DFT (LDA) run on Sr2RuRhGe2 in P-4m2, neutral Ru vacancy, 24-atom cell finished: DOS within ~0.4 eV of EF = 0.595 states/eV per atom
DFT-r2SCAN run on CuPd5Au6In4 in Fmmm (remark: doubtful) finished: DOS within ~0.4 eV of EF = 0.349 states/eV per atom, E_mix (ref. Pd3Au3In2 and Cu3Au3In2, both Pmmm) = 3.703 meV atom⁻¹
DFT-r2SCAN run on HfTiAg2 in P4mm finished: DOS within ~0.4 eV of EF = 0.536 states/eV per atom
TM run on Zr2TiSnTe8 in P2/m finished: DOS within ~0.4 eV of EF = 0.414 states/eV per atom
DFT-r2SCAN run on A15 V3Pd in Pm-3n, Zn incorporated on the vanadium sublattice, 1 out of 24 finished: DOS within ~0.4 eV of EF = 1.140 states/eV per atom
DFT-HSE06 run on ScRu2P2 in I4/mmm, neutral Ru-site vacancy, 25-atom supercell finished: DOS within ~0.4 eV of EF = 0.290 states/eV per atom
DFT-PBEsol run on Ta2Mo4RuIr in Pmmm finished: DOS within ~0.4 eV of EF = 1.003 states/eV per atom, isotropic shear modulus μ (Hill approximation) = 115.2 GPa, Young's modulus (Voigt–Reuss–Hill average) = 304.2 GPa, highest Gamma-point phonon wavenumber of the calculated cell = 279.6 cm^-1, polycrystalline Poisson's ratio ν (Hill average) = 0.320, isotropic aggregate VP = 5.605 km s⁻¹
DFT-r2SCAN run on YFe2Ga2C in P4/mmm, neutral antisite Ga on the Fe sublattice, 24-atom supercell (remark: doubtful: a missing or small moment may come from starting with too little spin, or none) finished: DOS within ~0.4 eV of EF = 0.516 states/eV per atom